With HSE06@PBE, we obtain for orthorhombic Zn3TeN4 [Pmn2_1, no. 31] a calculated band gap of 1.72 eV.

Calculations on In3Al3P3Sb2As [Pmm2] with r2SCAN meta-GGA yield a calculated band gap of 0.17 eV.